InGaZnO$_4$ (11$\bar{2}$0) [R3m] with a BAs (110) [F$\bar{4}$3m] overlayer by r2SCAN+rVV10 with HSE06 band edges -> valence band offset ΔE$_v$ (positive if lower in InGaZnO$_4$) 2.46 eV, conduction band offset ΔE$_c$ (positive if lower in InGaZnO$_4$) 1.23 eV
ZrAs/GaN (000$\bar{1}$) by r2SCAN with HSE06 band edges (remark: this method failed its lab check) -> n-type Schottky barrier -0.04 eV, p-type Schottky barrier 3.19 eV
LaOBr (001) [P4/nmm] on Ti (0001) [P6$_3$/mmc] by r2SCAN+rVV10 (remark: this method missed its lab check) -> clamped-ion relative permittivity of the film in the thickness direction 4.26
LaSi$_2$/In$_2$AsP (001) by r2SCAN with HSE06 band edges (remark: this method failed a lab check: a barrier's change between two contacts on one III–V crystal; this method failed a lab check: a barrier's change between two nitrides or other such compounds on Si or Ge) -> n-type Schottky barrier -0.43 eV, p-type Schottky barrier 1.18 eV